Y5ScMg4 [P4/mmm]
functional: r²SCAN
nearest neighbours (Y–Mg): 3.29 Å
nearest neighbours (Y–Sc): 3.38 Å

Ba2Pd2Bi3 [Cmcm]
functional: r2SCAN+rVV10
nearest neighbours (Pd–Bi): 2.83 Å
nearest neighbours (Ba–Pd): 3.16 Å
nearest neighbours (Ba–Bi): 3.47 Å